Simulation summary

Within DFT (PBEsol), the (010) surface of CoAg2Cu [C2/m] (4.0 Å film) is found to have an average distance from each atom to its closest neighbor of 2.505 Å, a film thickness measured between the outermost atomic centers of 2.781 Å and a minimum interatomic distance of 2.076 Å.
The (11-20) facet of trigonal Zn<sub>3</sub>MgS<sub>2</sub>Se<sub>2</sub> [P3m1, trigonal] (9.8 Å thin film) was studied in DFT (PBEsol), where its average distance from each atom to its closest neighbor equals 2.353 Å, its film thickness measured between the outermost atomic centers equals 8.770 Å and its minimum interatomic distance equals 2.231 Å.
The (0001) facet of rhombohedral Bi [R-3m, rhombohedral] (7.8 Å thin film) was studied in DFT (PBEsol), where its average distance from each atom to its closest neighbor equals 3.066 Å, its film thickness measured between the outermost atomic centers equals 5.565 Å and its minimum interatomic distance equals 3.066 Å.
The (11-20) facet of trigonal In<sub>3</sub>AsSb<sub>2</sub> [P3m1, trigonal] (4.5 Å thin film) was studied in DFT (PBEsol), where its average distance from each atom to its closest neighbor equals 2.693 Å, its film thickness measured between the outermost atomic centers equals 3.076 Å and its minimum interatomic distance equals 2.595 Å.